Calculated properties

compound  symmetry  functional  remark  energy of mixing from GeSiO4 and GeSnO4 in the C2 structure [meV/atom]
triclinic Ge2SnSiO8  P1  DFT (PBE)  doubtful: it includes the strain energy of another functional's geometry  -3.537